r²SCAN gives wurtzite-derived Zn₂PN₃ a cell volume per atom of 10.4 Å3/atom.
HSE06 predicts that calcium metagermanate perovskite (Pnma) has a calculated smallest direct band-gap energy Eg,dir of 3.98 eV, a calculated band gap with SOC of 3.91 eV, a theoretical density of 5.17 g cm⁻³ and an E_hull (compound itself excluded from the hull) of 95 meV/atom. In experiments on it, the density is 5.17 g/cm³ (perovskite).
r2SCAN+rVV10 gives 3R delafossite YCuO₂ a shear modulus G of 36 GPa and a Young's modulus of 98 GPa.
HSE06 gives CdZn2Te3 (Cc) a calculated smallest direct band-gap energy Eg,dir of 1.89 eV, a calculated band gap with SOC of 1.59 eV, a theoretical density of 5.59 g cm⁻³ and an E_hull (compound itself excluded from the hull) of 6 meV/atom.
r2SCAN+rVV10 predicts that Ba₃MgTl (Pmc2₁) has a maximum on-site magnetic moment of 0.10 μB, a saturation magnetization of 0.02 T and an unsigned degree of spin polarisation at EF of 14 %.
r²SCAN gives K3Ca2BiO6 (C2/m) a shear modulus G of 45 GPa and a Young's modulus of 112 GPa.
r²SCAN gives Fe₅Ni₂ (C2/m) a cell volume per atom of 11.6 Å3/atom.
r2SCAN+U gives MgVO₃ (P-1) a magnetic moment of 0.00 Bohr magnetons per atom.
HSE06+D3 predicts that TmGaS₃ (Ama2) (remark: 4f levels left out) has a calculated band gap of 2.83 eV.
r²SCAN predicts that the calcium manganese oxide (2 1 0) surface (Pnma) has a surface energy of 1.56 J m-2.
HSE06 gives ZnAlON (P3m1) a magnetic moment of 0.00 Bohr magnetons per atom.
r²SCAN predicts that Er₃InSe₂ (Immm) has a theoretical density of 8.60 g cm⁻³, an E_hull (compound itself excluded from the hull) of 6 meV/atom and a density of states at the Fermi level of 0.19 per eV per atom.
HSE06 with spin-orbit coupling where it matters, at 300 K gives AgCu₃Al₄Se₈ (P1) a HSE06 hole DOS mass of 0.79 mₑ.
r²SCAN gives the Ti₂PtN (1 5 0) surface (Cmcm) a surface energy of 1.84 J m-2.
HSE06 predicts that Ca₃GaN₃ (P6₃/m) has a cell volume per atom of 16.0 Å3/atom.
HSE06 gives Ca₃ZnGe₂ (Pnma) a calculated band gap of 0.00 eV.
r²SCAN predicts that CrMnCoSi (F-43m) has a theoretical density of 7.21 g cm⁻³, an E_hull (compound itself excluded from the hull) of 116 meV/atom, a cohesive energy of 4.26 eV atom⁻¹ and a density of states at the Fermi level of 0.29 per eV per atom.
r2SCAN+rVV10 gives BaTeF₆ (Fdd2) a magnetic moment of 0.00 Bohr magnetons per atom.
r²SCAN predicts that Y₆Bi₁₇CoO₃₆ (P1) has a shear modulus G of 27 GPa and a Young's modulus of 69 GPa.
r²SCAN predicts that Hf3TiIn2C2 (P3m1) has a compression modulus of 137 GPa.
r2SCAN+U gives Li9Mn7O16 (P-1) a shear modulus G of 71 GPa and a Young's modulus of 175 GPa.
HSE06 with spin-orbit coupling where it matters, averaged at 300 K, over all directions gives ordered Hg₀.₅Cd₀.₅Se₀.₅S₀.₅ (R3m) a HSE06 mean hole effective mass mh* of 0.42 mₑ.
r2SCAN+rVV10 gives K₂ZrI₆ (R-3) a cell volume per atom of 41.0 Å3/atom.
r²SCAN predicts that Nb₃Mo₇ (P4/mmm) (remark: 61% if the elements aren't told apart) has a fraction of the Wulff shape covered by the predominant {hkl} family of 43 %.